According to GGA-PBE, rhombohedral Ag$_2$Cu$_2$Al [R3m, #160] (-1.6% (0001) biaxial strain) has a density of states within about 0.2 eV of the Fermi level of 0.280 states/eV per atom.